Simulation summary

DD-PBE0 on HSE06 geometries run on silicon-I, complex of a substitutional Pt dopant and a substitutional C dopant, charge -1, spin 1/2, about Cs symmetry, nucleus: Pt with 1 C at 2.19 Å and 3 Si at 2.34 to 2.40 Å, part of the defect and with the most spin (remark: transition-metal guests' couplings missed their lab check; much of the isotropic part may be the PAW potential's error; the orbital term is left out, and may be large) finished: isotropic ¹⁹⁵Pt hyperfine coupling constant A_iso = -199 MHz